r2SCAN gives InAs (F-43m) with Se on 3.12% of the As sites (5.6×10²⁰ cm⁻³) (periodic array of neutral dopants, at the undoped r2SCAN+rVV10 lattice, no spin-orbit coupling) (remark: the same calculation in HSE06 missed its lab check) an absorption-edge blueshift of the pristine host in the rigid-band approximation (RBA) at equivalent electron doping of 1.426 eV, an optical effective mass of the undoped host in the rigid-band approximation at the same electron concentration of 0.237 m0 and an unscreened plasma energy of the undoped host in the rigid-band approximation at the same electron concentration of 1.80 eV.
r2SCAN gives heavily doped InGaZnO₄ (R3m) in which 3.1×10²¹ silicon atoms per cm³ replace 25% of the gallium atoms (crystal with Ga and Zn in separate layers, periodic array of neutral dopants, at the undoped r2SCAN lattice, no spin-orbit coupling) (remark: the same calculation in HSE06 missed its lab check) an absorption-edge blueshift of the pristine host in the rigid-band approximation (RBA) at equivalent electron doping of 1.984 eV, an optical effective mass of the undoped host in the rigid-band approximation at the same electron concentration of 0.659 m0 and an unscreened plasma energy of the undoped host in the rigid-band approximation at the same electron concentration of 2.53 eV.
LAK on r2SCAN geometries gives InAs (F-43m) with C replacing 3.12% of the As atoms (5.6×10²⁰ cm⁻³) (periodic array of neutral dopants, at the undoped r2SCAN+rVV10 lattice, no spin-orbit coupling) (remark: the same calculation in HSE06 missed its lab check) a blue shift of the absorption edge of 0.237 eV, a hole conductivity effective mass of 0.506 m0 and an ωp (unscreened) of 1.23 eV.
LAK on r2SCAN geometries gives diamond-cubic Ge (Fd-3m) with 3.12% of its atoms replaced by Bi (1.4×10²¹ cm⁻³) (periodic array of neutral dopants, at the undoped r2SCAN lattice, no spin-orbit coupling, conduction band edge taken at L) (remark: the same calculation in HSE06 missed its lab check) an absorption-edge blueshift of the pristine host in the rigid-band approximation (RBA) at equivalent electron doping of 0.486 eV, an optical effective mass of the undoped host in the rigid-band approximation at the same electron concentration of 0.215 m0 and an unscreened plasma energy of the undoped host in the rigid-band approximation at the same electron concentration of 2.96 eV.